Simulation summary

| formula | symmetry | case | expt. | theory | remark | result |
|---|---|---|---|---|---|---|
| WTe₂ | - | Br dopant on a Te site (site 1 of 2) in a sheet, x_Br = 6.25% | - | GGA-PBEsol | - | density of states within about 0.4 eV of the Fermi level 0.207 states/eV per atom |
| wurtzite AlN | P6₃mc, hexagonal | - | band gap 6.2 eV (adamantine, 300 K) | DFT-LDA | - | computed widest gap near the Fermi level 4.246 eV; computed gap between filled and empty levels 4.246 eV |
| Mg3NP | Pnma | - | - | PET-OMAD-S (machine-learned potential) | without LO-TO splitting | top optical phonon 575 cm⁻¹ |
| PbHgSe2 | R3m | sheet, 1 layer | - | rev-vdW-DF2 | - | energy of formation -0.08 eV per atom |
| ordered Ge₀.₁Si₀.₉ | I4̄, tetragonal | C dopant on a Ge site, 1 in every 4 substituted | - | r²SCAN | - | lattice constant a 8.531 Å; lattice constant c 5.399 Å; mean distance from the doped site to its 4 nearest neighbours 2.000 Å; change in volume per atom -3.421 % |
| ordered RbCl₀.₅Br₀.₅ | P4/mmm, tetragonal | - | - | PET-OMAD-S (machine-learned potential) | - | volume 37.7 Å³ per atom |
| Al₂PdAg | Fm3̄m, cubic | - | - | GGA-PBE | - | density of states within about 0.4 eV of the Fermi level 0.207 states/eV per atom |
| Ti2PdZn | P4mm | - | - | GGA-PBE | - | volume 15.7 Å³ per atom |